When NaSnSbTe3 (P3m1, no. 156) is calculated with r2SCAN+SOC, the spin-orbit-induced spin splitting in the valence band is 32 meV, the linear spin-splitting coefficient for holes is 0.39 eV Å, the energy separation of the spin-split conduction bands is 12 meV and the spin-splitting parameter α of the conduction band is 0.54 eV Å.
We ran r2SCAN+SOC on Ga3Al2P3S3 (Pmm2) and found that its spin-orbit-induced spin splitting in the valence band is 0.00 meV and its energy separation of the spin-split conduction bands is 0.00 meV.
When Ba3Mg2Cu2P4 (P-3m1) is calculated with r2SCAN+SOC, the spin-orbit-induced spin splitting in the valence band is 0.00 meV, the linear spin-splitting coefficient for holes is 0.00 eV Å, the energy separation of the spin-split conduction bands is 0.00 meV and the spin-splitting parameter α of the conduction band is 0.00 eV Å.
We ran r2SCAN+SOC on Rb2KInBr4 (P2/m, no. 10) and found that its spin-orbit-induced spin splitting in the valence band is 0.00 meV, its linear spin-splitting coefficient for holes is 0.00 eV Å, its energy separation of the spin-split conduction bands is 0.00 meV and its spin-splitting parameter α of the conduction band is 0.00 eV Å.
We ran r2SCAN+SOC on Sr5ZrTi4O15 (R-3m) and found that its spin-orbit-induced spin splitting in the valence band is 0.00 meV, its linear spin-splitting coefficient for holes is 0.00 eV Å, its energy separation of the spin-split conduction bands is 0.00 meV and its spin-splitting parameter α of the conduction band is 0.00 eV Å.
When open-framework elemental silicon (Si24) is calculated with r2SCAN+SOC, the spin-orbit-induced spin splitting in the valence band is 0.00 meV, the linear spin-splitting coefficient for holes is 0.00 eV Å, the energy separation of the spin-split conduction bands is 0.00 meV and the spin-splitting parameter α of the conduction band is 0.00 eV Å.
We ran r2SCAN+SOC on C13H11BrO5 (P-1, no. 2) and found that its spin-orbit-induced spin splitting in the valence band is 0.00 meV, its linear spin-splitting coefficient for holes is 0.00 eV Å, its energy separation of the spin-split conduction bands is 0.00 meV and its spin-splitting parameter α of the conduction band is 0.00 eV Å.
When Ba2SiAs2 (P2_1/c, no. 14) is calculated with r2SCAN+SOC, the spin-orbit-induced spin splitting in the valence band is 0.00 meV, the linear spin-splitting coefficient for holes is 0.00 eV Å, the energy separation of the spin-split conduction bands is 0.00 meV and the spin-splitting parameter α of the conduction band is 0.00 eV Å.
We ran r2SCAN+SOC on Cs2MgGeO4 (Pc, no. 7) and found that its spin-orbit-induced spin splitting in the valence band is 7 meV, its linear spin-splitting coefficient for holes is 0.07 eV Å and its energy separation of the spin-split conduction bands is 0.00 meV.
We ran r2SCAN+SOC on RbLaCdSe3 (Cmcm, no. 63) and found that its spin-orbit-induced spin splitting in the valence band is 0.00 meV, its linear spin-splitting coefficient for holes is 0.00 eV Å, its energy separation of the spin-split conduction bands is 0.00 meV and its spin-splitting parameter α of the conduction band is 0.00 eV Å.
When CsGaSiO4 (P63) is calculated with r2SCAN+SOC, the spin-orbit-induced spin splitting in the valence band is 16 meV and the energy separation of the spin-split conduction bands is 0.00 meV.
We ran r2SCAN+SOC on Cs2CaZn2O4 (C2/m, no. 12) and found that its spin-orbit-induced spin splitting in the valence band is 0.00 meV, its linear spin-splitting coefficient for holes is 0.00 eV Å, its energy separation of the spin-split conduction bands is 0.00 meV and its spin-splitting parameter α of the conduction band is 0.00 eV Å.
We ran r2SCAN+SOC on Rb3Li2TiF9 (P-3m1, no. 164) and found that its spin-orbit-induced spin splitting in the valence band is 0.00 meV, its linear spin-splitting coefficient for holes is 0.00 eV Å, its energy separation of the spin-split conduction bands is 0.00 meV and its spin-splitting parameter α of the conduction band is 0.00 eV Å.
We ran r2SCAN+SOC on Li3PbF7 (Cm, no. 8) and found that its spin-orbit-induced spin splitting in the valence band is 0.00 meV and its energy separation of the spin-split conduction bands is 0.00 meV.
We ran r2SCAN+SOC on Li4Ba2SrP4 (Immm) and found that its spin-orbit-induced spin splitting in the valence band is 0.00 meV, its linear spin-splitting coefficient for holes is 0.00 eV Å, its energy separation of the spin-split conduction bands is 0.00 meV and its spin-splitting parameter α of the conduction band is 0.00 eV Å.
We ran r2SCAN+SOC on C15H16BrNO4 (P2_1, no. 4) and found that its spin-orbit-induced spin splitting in the valence band is 0.00 meV and its energy separation of the spin-split conduction bands is 0.00 meV.
We ran r2SCAN+SOC on Nb3TeI7 (P3m1, no. 156) and found that its spin-orbit-induced spin splitting in the valence band is 10 meV, its linear spin-splitting coefficient for holes is 0.13 eV Å and its energy separation of the spin-split conduction bands is 0.00 meV.
When C20H20N2O8 (P-1) is calculated with r2SCAN+SOC, the spin-orbit-induced spin splitting in the valence band is 0.00 meV, the linear spin-splitting coefficient for holes is 0.00 eV Å, the energy separation of the spin-split conduction bands is 0.00 meV and the spin-splitting parameter α of the conduction band is 0.00 eV Å.
When Pb2MgTeO8 (Cmmm, no. 65) is calculated with r2SCAN+SOC, the spin-orbit-induced spin splitting in the valence band is 0.00 meV, the linear spin-splitting coefficient for holes is 0.00 eV Å, the energy separation of the spin-split conduction bands is 0.00 meV and the spin-splitting parameter α of the conduction band is 0.00 eV Å.
When NaAgCu2F8 (I-4, no. 82) is calculated with r2SCAN+SOC, the spin-orbit-induced spin splitting in the valence band is 2 meV and the energy separation of the spin-split conduction bands is 0.00 meV.
When Rb2Pb2Se2S (C2/m) is calculated with r2SCAN+SOC, the spin-orbit-induced spin splitting in the valence band is 0.00 meV, the linear spin-splitting coefficient for holes is 0.00 eV Å, the energy separation of the spin-split conduction bands is 0.00 meV and the spin-splitting parameter α of the conduction band is 0.00 eV Å.
When low tridymite (silicon(IV) oxide) (Cc, no. 9) is calculated with r2SCAN+SOC, the spin-orbit-induced spin splitting in the valence band is 0.00 meV and the energy separation of the spin-split conduction bands is 0.00 meV.
We ran r2SCAN+SOC on C11H9ClN2 (P-1, no. 2) and found that its spin-orbit-induced spin splitting in the valence band is 0.00 meV, its linear spin-splitting coefficient for holes is 0.00 eV Å, its energy separation of the spin-split conduction bands is 0.00 meV and its spin-splitting parameter α of the conduction band is 0.00 eV Å.
We ran r2SCAN+SOC on RbNaZrCl6 (P-31c, no. 163) and found that its spin-orbit-induced spin splitting in the valence band is 0.00 meV, its linear spin-splitting coefficient for holes is 0.00 eV Å, its energy separation of the spin-split conduction bands is 0.00 meV and its spin-splitting parameter α of the conduction band is 0.00 eV Å.